Computed values

crystal	space group	case	functional	remark	result
Al2Sr3As4	C2/c	Mg_Al center, defect formation energy minimized over growth conditions	r²SCAN+rVV10 with HSE06 band edges	further charges may be stable	formation energy with Fermi level in mid gap -0.02 eV
α-PbO2-type GeO2	Pbcn	(010) surface plane, outermost layer 2 O, subsurface Ge	DFT (r2SCAN)	-	outer atoms move out from slab middle (O) 0.10 Å
ordered CuIn0.5Al0.5S2	I-42m	(100) surface plane, outermost layer 2 S, subsurface Cu2InAl, from the bulk band edges	hybrid DFT (HSE06)	-	electron affinity 3.45 eV
monoclinic HfO2	-	Lu_Hf–La_Hf pair	hybrid DFT (HSE06)	the host may rearrange around La_Hf–Lu_Hf(+2); the host may rearrange around La_Hf–Lu_Hf(+1)	transition level above valence band (+2/+1) 0.21 eV; transition level below conduction band (+2/+1) 5.48 eV
Hf6CN2	P-31m	(10-10) surface plane, outermost layer Hf2N, subsurface Hf2C	DFT (r2SCAN)	-	tensile surface stress averaged over directions 1.7 N/m
LaAs2	P21/c	(102) surface plane, outermost layer LaAs2, subsurface LaAs2	r²SCAN+rVV10	-	tensile surface stress averaged over directions 0.7 N/m
Ca2MnAl2Si3O12(OH)	P21/m	(001) surface, ending in H (out of O2H) over O, O (out of CaO) and 2 Al, from the bulk band edges	r²SCAN+U	-	ionization potential 6.24 eV
GaHfNi2	Fm-3m	(100) surface plane, outermost layer a half layer of Ni, subsurface HfGa	DFT (r2SCAN)	-	outer atoms move out from slab middle (Ni) -0.27 Å
CoSO4	Cmcm	(110) surface, ending in O over S and 2 O	r²SCAN+U	-	filled surface states above valence top 0.77 eV; tensile surface stress averaged over directions 0.5 N/m
CuAlTe0.5S1.5	I-42d	random alloy	r²SCAN+rVV10	-	volume 20.1 Å³ per atom
FeUSi	Pnma	(101) surface plane, outermost layer U, subsurface USi	DFT (r2SCAN)	-	work function 2.80 eV
NbSe2ICl	P-1	-	r²SCAN+rVV10	-	energy of formation -0.92 eV per atom
alpha-Ge	-	Sb_Ge–Sb_Ge pair	DFT (r2SCAN)	-	lowest energy found relative to the nearest pair (charge +2, 4.01 Å apart) -0.18 eV; lowest energy found relative to the nearest pair (charge +2, 4.71 Å apart) -0.23 eV; lowest energy found relative to the nearest pair (charge +2, 5.68 Å apart) -0.25 eV
BaP8	P-1	(010) surface, ending in P over BaP2, from the bulk band edges	DFT (r2SCAN)	-	ionization potential 4.52 eV
Hf4Ca4O11	Pm	(010) surface plane, outermost layer a half layer of Ca2O, subsurface 2 O, from the bulk band edges	hybrid DFT (HSE06)	-	electron affinity 1.92 eV
triclinic NbBiO4	-	(010) surface plane, outermost layer 2 O, subsurface Bi, from the bulk band edges	hybrid DFT (HSE06)	-	ionization potential 6.36 eV
beta-Si3N4	P63/m	Zr_Si center	PBE0	some electrons of Zr_Si(-2) may be the host's own	transition level above valence band (-1/-2) 5.53 eV
MgCdGe2P4	I-4	(110) surface, ending in P over MgGe, from the bulk band edges	DFT (r2SCAN)	-	electron affinity 3.64 eV
BiRbCs2F6	Fm-3m	(100) surface plane, outermost layer F, subsurface 2 Cs, from the bulk band edges	DFT (r2SCAN)	-	electron affinity 0.39 eV
PtSc3Si3	Pnma	dilute Mo impurity	DFT (r2SCAN)	it replaces Sc; with a chemical potential of -1.75 eV for the replaced atom	heat of solution from its element -0.18 eV
Bi3GaO6	Cmc21	(130) surface, ending in O over Bi2O	DFT (r2SCAN)	-	tensile surface stress averaged over directions 0.3 N/m
Ag3Sn2Ge3P6	I-43m	P vacancy, in the growth that favours it most	r²SCAN with HSE06 band edges	-	formation energy with Fermi level at valence band top (charge 0) 1.68 eV; formation energy with Fermi level at valence band top (charge -1) 1.71 eV; formation energy with Fermi level at valence band top (charge -2) 1.80 eV; formation energy with Fermi level at valence band top (charge -3) 2.01 eV
L21 FeRu2Si	-	(110) surface plane, outermost layer FeRu2Si, subsurface FeRu2Si	DFT (r2SCAN)	-	outer atoms move out from slab middle (Ru) -0.08 Å; outer atoms move out from slab middle (Fe) 0.07 Å; outer atoms move out from slab middle (Si) -0.05 Å
zinc blende CdTe	-	V_Cd–Na_Cd pair	hybrid DFT (HSE06)	-	binding energy (positive if they attract) (Na_Cd(-1) + v_Cd(0) + h⁺ → Na_Cd–v_Cd(0)) 0.66 eV; binding energy (positive if they attract) (Na_Cd(-1) + v_Cd(0) → Na_Cd–v_Cd(-1)) 0.52 eV; binding energy (positive if they attract) (Na_Cd(-1) + v_Cd(-2) → Na_Cd–v_Cd(-3)) -0.62 eV
Ti2CaO5	Pbam	Al_Ti center, atomic position 4e: 0, 0, 0.24	r²SCAN with HSE06 band edges	further charges may be stable	zero phonon line (electron capture at charge 0) 3.19 eV; relaxation energy (electron capture at charge 0) 1.25 eV; mean phonon energy (electron capture at charge 0) 58 meV; lower bound on the Huang Rhys factor (electron capture at charge 0) 21.6; classical barrier to nonradiative capture (electron capture at charge 0) 0.75 eV; emission peak if radiative (electron capture at charge 0) 1.94 eV
SrZn2P2	P-3m1	(10-12) surface, ending in P over Zn	DFT (r2SCAN)	-	surface energy 0.70 J/m²
MgFeIr4Ga2	P4/mmm	(001) surface, ending in half a plane of MgGa over 2 Ir	DFT (r2SCAN)	-	outer atoms move out from slab middle (Mg) -0.03 Å; outer atoms move out from slab middle (Ga) -0.31 Å
ordered ZnGeAs0.5P1.5	C2	Ge_Zn center	r²SCAN with HSE06 band edges	-	unpaired electrons (charge +2) 0.00; unpaired electrons (charge +1) 1; unpaired electrons (charge 0) 0.00; unpaired electrons (charge -2) 0.00
2H β-GaSe	-	V_Ga center, defect formation energy minimized over growth conditions	r²SCAN+rVV10 with HSE06 band edges	further charges may be stable	formation energy with Fermi level at valence band top (charge +1) 3.00 eV; formation energy with Fermi level at valence band top (charge 0) 2.42 eV; formation energy with Fermi level at valence band top (charge -1) 2.49 eV; formation energy with Fermi level at valence band top (charge -2) 4.16 eV; formation energy with Fermi level at valence band top (charge -3) 5.85 eV
Ta4N5	I4/m	dilute Si impurity	DFT (r2SCAN)	it replaces Ta; with a chemical potential of -1.7 eV for the replaced atom	heat of solution from its element 1.13 eV
Lu2CaO4	Pnma	(100) surface plane, outermost layer Ca, subsurface O	DFT (r2SCAN)	-	empty surface states below conduction bottom 0.90 eV; tensile surface stress averaged over directions -0.7 N/m
SrTiVO5	C2/c	(001) surface, ending in half a plane of O over half a plane of O and Ti and, on the other side, ending in half a plane of O over half a plane of O and SrVO	DFT (r2SCAN)	-	mean surface energy 1.22 J/m²; mean tensile surface stress averaged over directions -1.1 N/m